DFT results

tetragonal Au4GaAl [P4/mmm, No. 123]
functional: r2SCAN
avg. Bader vol. (Au): 20.3 Å³
avg. Bader vol. (Ga): 12.6 Å³
avg. Bader vol. (Al): 7.0 Å³

Tm6SbO12 [R-3]
functional: r2SCAN
total spin magnetization (SOC included, 4f moments excluded): 1.00 μB per formula unit